crystal & system & method & remark & result \\
\hline
gas-phase reaction SiH2(PMe3) → SiH2 + PMe3 & - & a collision-limit estimate on r²SCAN-D4//PBE0-D3(BJ) & not checked against measurements & log10(k∞,max/s⁻¹) at 200 °C -3.6; log10(k∞,max/s⁻¹) at 300 °C 0.0; log10(k∞,max/s⁻¹) at 400 °C 2.5 \\
Si dangling bond back-bonded to three Si atoms near the interface of a Si(001)/SiO$_{2}$/HfO$_{2}$ stack & 0.7 Å into the silicon from its lower (001) interface with SiO$_{2}$ (interface 4) & HISS & one site in one model; shallow levels aren't counted & stable charge state at the Si VBM 1 e; q(E$_{F}$ = E$_{C}$), Si -1 e \\